When an O atom (bonded to 1 Ga and 2 Zn; 3.41 Å from the defect) at interstitial H (charge -1; as H on metal; nearest metals Ga at 1.6 Å, Zn at 2.0 Å, Zn at 2.4 Å, Ga at 3.1 Å and Zn at 3.1 Å) in melt-quenched amorphous InGaZnO4 (quench rate 3 K/ps) is calculated with DFT-r2SCAN (remark: not checked against measurements; a learned potential made the glass; usually not the lowest form at this charge; without the cell's charged background, about 0.2 eV higher per unit of positive charge; with the core hole its sign may differ), the initial-state contribution to the O 1s binding energy shift from the average over O atoms in the defect-free film is -0.09 eV and the O 1s binding energy shift in the initial-state approximation, relative to the same atom without the defect is 0.21 eV.